Computed values

We ran DFT-PBEsol on InAlPSb in P3m1 and found that its C44 is 22.36 GPa, its ν_VRH is 0.291, its Vickers hardness (empirical model) is 4.297 GPa, its polycrystalline longitudinal elastic wave velocity vl is 4.638 km s⁻¹, its S-wave velocity of the polycrystalline material is 2.517 km s⁻¹ and its elastic-constant Debye temperature TD is 277.9 K.